r2SCANh gives monoclinic Cu16OS7Se16Si8 in Pm, monoclinic a calculated electronic band gap of 1.8 eV.